We ran GW (G0W0 from r2SCAN) on hexagonal elpasolite Cs₂NaAlF₆ and found that its calculated band gap Eg is 11.70 eV.
We ran HSE06 on orthorhombic ScI₂Br (space group Immm, No. 71) and found that its calculated direct band gap is 2.69 eV, its calculated band gap with SOC is 2.42 eV and its calculated Eg^dir (with SOC) is 2.61 eV.
We ran r2SCAN+SOC on monoclinic MgBe₂S₃ (space group Cc, No. 9) and found that its split-off energy Δso is 0.088 eV, its SOC-induced valence-band spin splitting is 0.00 meV, its α (VB spin splitting) is 0.06 eV Å and its CB spin splitting is 0.00 meV.
We ran r2SCAN+rVV10 shifted to the HSE06 gap on monoclinic ZnInGaTe₂Se₂ (space group C2, No. 5) and found that its n(589 nm) at 22° from the a axis is 3.16, its n (E ∥ b, λ = 589 nm) is 3.16 and its principal refractive index at 589 nm (axis inclined 65° to c) is 3.25.
When orthorhombic Zr₃NiPt₂Zn₂Al (space group Amm2, No. 38) is calculated with r²SCAN, the CIE L* is 81, the CIELAB a* (+ red, − green) is 0.00, the CIELAB b* (+ yellow, − blue) is 5 and the colour coordinate C* (CIELAB) is 5.
When Ba2PdAu4Ga3 (space group P-4m2) is calculated with r²SCAN, the plasma frequency ωp is 4.40 eV, the Fermi-surface rms average of vF is 6.22 ×10⁵ m/s, the product of resistivity and mean free path is 16.3 ×10⁻¹⁶ Ω m², the minimum plasma frequency is 3.31 eV, the largest principal value of ωp is 4.85 eV and the electrical resistivity times electron mean free path (ρ·λ) for transport along the best axis is 13.3 ×10⁻¹⁶ Ω m².
We ran r²SCAN on orthorhombic Pd₄SnB (space group Cmc2₁, No. 36) and found that its formation energy per atom is -0.33 eV atom⁻¹.
When orthorhombic KNd(CO₃)₂ (space group Pmn2₁, No. 31) is calculated with HSE06 (remark: 4f levels left out), the calculated direct band gap is 6.47 eV.
When cubic HoAu₂In (space group Fm3̄m, No. 225) is calculated with r²SCAN, the average Bader volume per Ho atom is 15.1 Å^3, the average Bader volume per Au atom is 24.3 Å^3 and the average Bader volume per In atom is 18.9 Å^3.
When NaAgPb2Br6 (space group R3) is calculated with r2SCAN+rVV10, the calculated band gap Eg is 3.30 eV.
When monoclinic Ca₄RhZn (space group C2/c, No. 15) is calculated with r²SCAN, the EFG tensor eigenvalue Vzz for Rh is -10.5 ×10²¹ V/m², the η of the EFG at Rh is 0.03, the EFG tensor eigenvalue Vzz for Zn is -0.68 ×10²¹ V/m², the η of the EFG at Zn is 0.54, the modulus of the zinc nuclear quadrupole coupling e²Qq/h is 2.01 MHz and the highest NQR transition frequency for Zn is 0.573 MHz.
We ran r2SCAN+rVV10 shifted to the HSE06 gap on monoclinic C₂H₆N₂O (space group P2₁/c, No. 14) and found that its principal refractive index at 589 nm (axis inclined 9° to c) is 1.52, its n (E ∥ b, λ = 589 nm) is 1.67 and its index of refraction at 589 nm approximately perpendicular to the bc-plane is 1.68.
We ran r²SCAN on Sr3Al2TaO9 (space group P-3m1) and found that its B0 is 180 GPa.
When trigonal Cs₃RbOs₂O₈ (space group P3̄m1, No. 164) is calculated with r²SCAN, the average net Bader charge per Cs atom is 0.89 e, the average net Bader charge per Rb atom is 0.88 e, the average net Bader charge per Os atom is 2.30 e and the average net Bader charge per O atom is -1.02 e.
We ran r²SCAN on monoclinic Hf₂TiNi₂Pd₂As₄ (space group Pm, No. 6) and found that its NN Ni–As separation is 2.32 Å, its NN Pd–As separation is 2.52 Å, its NN Ti–As separation is 2.63 Å and its NN Hf–As separation is 2.65 Å.
When orthorhombic Ta₂CuSi (space group Amm2, No. 38) is calculated with r²SCAN, the plasma frequency ωp is 4.35 eV, the Fermi-surface rms average of vF is 5.28 ×10⁵ m/s, the product of resistivity and mean free path is 13.9 ×10⁻¹⁶ Ω m², the minimum plasma frequency is 4.09 eV, the largest principal value of ωp is 4.69 eV and the electrical resistivity times electron mean free path (ρ·λ) for transport along the best axis is 12.0 ×10⁻¹⁶ Ω m².
We ran r²SCAN on PrZn2 (space group Imma) and found that its elastic constant C11 is 125 GPa, its elastic constant C12 is 34.9 GPa, its elastic constant C13 is 40.7 GPa, its elastic constant C22 is 93.9 GPa, its elastic constant C23 is 43.0 GPa and its elastic constant C33 is 63.0 GPa.
When tetragonal Ti₂RhPtCu₂Al₂ (space group P4̄m2, No. 115) is calculated with r²SCAN, the Ti 3d PDOS per atom integrated over occupied states is 2.9, the occupied Ti 3d band center relative to the Fermi level is -2.32 eV, the Rh 4d PDOS per atom integrated over occupied states is 8.4, the occupied Rh 4d band center relative to the Fermi level is -3.21 eV, the Pt 5d PDOS per atom integrated over occupied states is 8.9 and the occupied Pt 5d band center relative to the Fermi level is -4.40 eV.
We ran r²SCAN on tetragonal Sc₁₂RhIn₃ (space group P4/mmm, No. 123) and found that its Sc 3d PDOS per atom integrated over occupied states is 1.8, its occupied Sc 3d band center relative to the Fermi level is -1.17 eV, its Rh 4d PDOS per atom integrated over occupied states is 8.4, its occupied Rh 4d band center relative to the Fermi level is -2.54 eV, its In 5s PDOS per atom integrated over occupied states is 1.3 and its occupied In 5s band center relative to the Fermi level is -5.84 eV.
We ran r²SCAN on Pt3Ga (space group I4/mcm) and found that its density of electronic states at εF is 0.53 per eV per atom.
We ran r²SCAN on tetragonal La₄YMg₅ (space group P4/mmm, No. 123) and found that its La 5d PDOS per atom integrated over occupied states is 2.8, its occupied La 5d band center relative to the Fermi level is -1.09 eV, its La 4f PDOS per atom integrated over occupied states is 0.1, its occupied La 4f band center relative to the Fermi level is -0.62 eV, its Y 4d PDOS per atom integrated over occupied states is 2.4 and its occupied Y 4d band center relative to the Fermi level is -1.05 eV.
When orthorhombic CaPt₅Sn₂ (space group Immm, No. 71) is calculated with r²SCAN, the atomic volume is 19.3 Å3/atom.
We ran HSE06 on tetragonal RbCuF₅ (space group P4/mmm, No. 123) and found that its calculated band gap Eg is 2.41 eV.
When monoclinic Gd(TeO₃)F (space group P2₁/m, No. 11) is calculated with r²SCAN, the formation energy per atom is -2.60 eV atom⁻¹.